Crystal; Space group; Method; Atomic volume [Å^3/atom]
Co2AlB2; Cmmm; r²SCAN; 8.8
Zr6C5As2; P-3m1; r²SCAN; 14.8